DFT results

We ran r2SCAN on crystalline InAlP2 (P-4m2) with 3.4×10²⁰ cm⁻³ of Sn impurities at 3.12% Al-site occupancy (non-SOC calculation, ordered alloy host at its undoped r2SCAN lattice constants, periodic neutral impurity array) (remark: not checked against measurements; its carriers are neither clearly free nor bound) and found that its Ec(0.21 of Γ→Z) − E_CBM in the undoped host is 0.133 eV, its doping-induced change in the energy of the electron valley at 0.21 along the Γ→Z line above the conduction band edge is -0.006 eV, its R electron valley energy relative to the conduction band bottom in the undoped host is 0.264 eV and its shift on doping of the R conduction valley relative to the conduction band minimum is 0.011 eV.